Computed values

formula, case, functional, remark, result
a-InGaZnO4 (cooling rate 270 K/ps), "O atom (bonded to 1 Ga and 3 Zn at 1.87 to 2.43 Å), no defects, quench #6", HSE06 on r²SCAN geometries, such values missed their lab check; a learned potential made the glass, ¹⁷O quadrupolar coupling constant C_Q -3.62 MHz
a-InGaZnO (In:Ga:Zn = 10:1:1), "O atom (bonded to 3 In and 1 Zn; 3.79 Å from the defect) at an O vacancy holding two H (charge +2; as one H on metal and a hydroxyl; the missing O was bonded to 4 In; nearest metals In at 2.1 Å, In at 2.2 Å, In at 2.3 Å, In at 2.3 Å and In at 3.4 Å)", LAK on r²SCAN geometries, such values missed their lab check; a learned potential made the glass, ¹⁷O quadrupolar coupling constant C_Q -1.96 MHz
a-In-Zn-O (cation ratio In:Zn = 1:1), "O atom (bonded to 3 In and 2 Zn; to 2 In and 2 Zn without the defect; 3.41 Å from the defect) at an O vacancy holding one H (charge +1; as H on metal; the missing O was bonded to 4 In; nearest metals In at 2.1 Å, In at 2.2 Å, In at 2.2 Å, In at 2.4 Å and Zn at 3.5 Å)", HSE06 on r²SCAN geometries, such values missed their lab check; a learned potential made the glass, ¹⁷O quadrupolar coupling constant C_Q -2.30 MHz
a-InGaZnO (In:Ga:Zn = 3:2:1), "O atom (bonded to 1 In, 1 Ga and 1 Zn; 3.38 Å from the defect) at interstitial H (charge -1; as H on metal; nearest metals In at 1.9 Å, In at 2.0 Å, Ga at 2.8 Å, Ga at 3.0 Å and In at 3.5 Å)", HSE06 on r²SCAN geometries, "such values missed their lab check; a learned potential made the glass; the structure isn't a minimum in HSE06; usually not the lowest form at this charge; the sign means little, as η is near 1", ¹⁷O quadrupolar coupling constant C_Q -5.37 MHz
a-In-Zn-O (cation ratio In:Zn = 2:1), "O atom (bonded to 3 In; to 4 In without the defect; 3.09 Å from the defect) at an O vacancy holding two H (charge 0; as two H on metals; the missing O was bonded to 4 In; nearest metals In at 2.1 Å, In at 2.2 Å, In at 2.7 Å, In at 3.0 Å and In at 3.5 Å)", HSE06 on r²SCAN geometries, "such values missed their lab check; a learned potential made the glass; the structure isn't a minimum in HSE06; the sign means little, as η is near 1", ¹⁷O quadrupolar coupling constant C_Q 4.12 MHz
In2O3 in the amorphous phase, "O atom (bonded to 4 In at 2.11 to 2.37 Å), no defects, quench #2", LAK on r²SCAN geometries, such values missed their lab check; a learned potential made the glass, ¹⁷O quadrupolar coupling constant C_Q 1.62 MHz
amorphous In-Ga-Zn oxide (In:Ga:Zn = 1:1:2), "O atom (bonded to 1 In, 1 Ga and 2 Zn at 1.89 to 2.12 Å), defect-free, quenched sample 6", HSE06 on r²SCAN geometries, "such values missed their lab check; a learned potential made the glass; the sign means little, as η is near 1", ¹⁷O quadrupolar coupling constant C_Q -2.81 MHz
a-In-Zn-O (cation ratio In:Zn = 1:3), "O atom (of a hydroxyl; neighbours Zn at 2.03 Å (which has 4 O), Zn at 2.04 Å (4 O), Zn at 2.09 Å (4 O); H at 1.003 Å; 1.0 Å from the defect) at interstitial H (charge +1; as a hydroxyl; nearest metals Zn at 2.3 Å, Zn at 2.4 Å, Zn at 2.4 Å, Zn at 2.6 Å and Zn at 2.6 Å)", r²SCAN, such values missed their lab check; a learned potential made the glass, ¹⁷O quadrupolar coupling constant C_Q -3.80 MHz; asymmetry parameter of the nuclear quadrupole interaction 0.42
amorphous In-Ga oxide (In:Ga = 1:2), "O atom (bonded to 1 In and 2 Ga; 3.33 Å from the defect) at interstitial H (charge -1; as a hydroxyl; nearest metals In at 2.6 Å, In at 2.7 Å, Ga at 2.9 Å, Ga at 3.0 Å and Ga at 3.2 Å)", r²SCAN, "such values missed their lab check; a learned potential made the glass; metals trap two of the electrons, and in HSE06 such forms are almost never as stable as charge +1; includes a lasting rearrangement of the glass", ¹⁷O quadrupolar coupling constant C_Q 4.99 MHz; asymmetry parameter of the nuclear quadrupole interaction 0.47
a-InGaZnO (In:Ga:Zn = 2:3:1), "O atom (bonded to 1 In, 2 Ga and 1 Zn at 1.92 to 2.43 Å), no defects, quench #1", LAK on r²SCAN geometries, such values missed their lab check; a learned potential made the glass, ¹⁷O quadrupolar coupling constant C_Q 3.37 MHz
a-Ga-Zn-O (cation ratio Ga:Zn = 1:5), "O atom (bonded to 4 Zn at 1.93 to 2.02 Å) (the lower in coupling of 2 such), no defects, quench #2", HSE06 on r²SCAN geometries, "such values missed their lab check; a learned potential made the glass; the sign means little, as η is near 1", ¹⁷O quadrupolar coupling constant C_Q -1.95 MHz
a-InGaZnO (In:Ga:Zn = 2:1:1), "O atom (neighbours Zn at 1.92 Å (which has 3 O), In at 2.10 Å (5 O), In at 2.12 Å (6 O); 2.68 Å from the defect) at interstitial H (charge -1; as H on metal; nearest metals Zn at 1.7 Å, Zn at 1.7 Å, In at 2.5 Å, Ga at 3.0 Å and Zn at 3.2 Å)", HSE06 on r²SCAN geometries, such values missed their lab check; a learned potential made the glass; usually not the lowest form at this charge, ¹⁷O quadrupolar coupling constant C_Q 4.99 MHz; asymmetry parameter of the nuclear quadrupole interaction 0.52